crystal & space group & method & result \\
\hline
LiBaLaS3 & Pnma & r2SCAN & electron density of states mass 0.83 m_e; effective density of conduction states at 300 K 1.9e+19 per cm³; distance to the next conduction band 0.38 eV; hole mass 1.4 m_e; hole density of states mass 1.6 m_e; effective density of valence states at 300 K 4.9e+19 per cm³ \\
C$_{11}$H$_{4}$Cl$_{2}$F$_{3}$N$_{5}$O$_{3}$S$_{4}$ & P$\bar{1}$ & r2SCAN+rVV10 & mean Bader charge (F) -0.68 e \\